First-principles data

spin-polarised G₀W₀@r2SCAN (with PBEsol+U's spin-orbit coupling added) gives cobaltous chromate (space group No. 63) (start: r²SCAN) a G0W0 quasiparticle band gap including spin-orbit coupling (r2SCAN starting point) of 1.87 eV, a CBM spin splitting (G0W0+SOC, r²SCAN starting point) of 0.00 eV and a spin-orbit-corrected offset of the lowest empty d level above EC in single-shot GW starting from r2SCAN of 0.00 eV.

spin-polarised G₀W₀@r2SCAN (with PBE+U's spin-orbit coupling added) gives CrVO₃ (space group No. 161) (start: r²SCAN) a G0W0 quasiparticle band gap including spin-orbit coupling (r2SCAN starting point) of 1.48 eV, a CBM spin splitting (G0W0+SOC, r²SCAN starting point) of 0.00 eV and a spin-orbit-corrected offset of the lowest empty d level above EC in single-shot GW starting from r2SCAN of 0.00 eV.

spin-polarised G₀W₀@r2SCAN (with PBEsol+U's spin-orbit coupling added) predicts that SrCrO₂ (space group No. 63) (start: r²SCAN) has a G0W0 quasiparticle band gap including spin-orbit coupling (r2SCAN starting point) of 2.22 eV, a CBM spin splitting (G0W0+SOC, r²SCAN starting point) of 0.00 eV and a spin-orbit-corrected offset of the lowest empty d level above EC in single-shot GW starting from r2SCAN of 0.15 eV.

spin-polarised G₀W₀@r2SCAN (with PBEsol+U's spin-orbit coupling added) predicts that BaNi2F6 (space group Fm-3m) (start: r²SCAN) has a G0W0 quasiparticle band gap including spin-orbit coupling (r2SCAN starting point) of 6.63 eV, a CBM spin splitting (G0W0+SOC, r²SCAN starting point) of 0.00 eV and a spin-orbit-corrected offset of the lowest empty d level above EC in single-shot GW starting from r2SCAN of 0.00 eV.